Simulation summary

a free-standing (101) film of 8 cation layers cut from polar orthorhombic (Pca21) HfO2, polar axis c, at -3% biaxial strain, with 1 × (OH⁻ added on the positive face and H⁺ added on the negative face) per 34 Å² cell | r²SCAN+rVV10 (remark: not checked against measurements) | effective coordination number in cation layer 7, counted from the positively polarized surface: 6.4 | effective coordination number in cation layer 8, counted from the positively polarized surface: 5.2
slab model of the orthorhombic Pca21 ZrO2 (011) surface (free-standing, 8 cation layers), polar axis c, with 1 × (O replaced by 2 F) on each face per 38 Å² cell, faces named by its polarization as cut | r²SCAN+rVV10 (remark: not checked against measurements; the film left that phase as it relaxed, and what it became depends on the search) | effective coordination number in cation layer 7, counted from the positively polarized surface: 6.9 | effective coordination number in cation layer 8, counted from the positively polarized surface: 5.6
slab model of the orthorhombic Pca21 Hf0.5Zr0.5O2 (101) surface (free-standing, 8 cation layers), polar axis c, Hf and Zr in alternate planes, with 2 × (F⁻ added on the positive face and O replaced by F on the negative face) per 37 Å² cell | r²SCAN+rVV10 (remark: not checked against measurements; it may have no barrier to the lower form; only metastable) | effective coordination number in cation layer 7, counted from the positively polarized surface: 6.8 | effective coordination number in cation layer 8, counted from the positively polarized surface: 5.1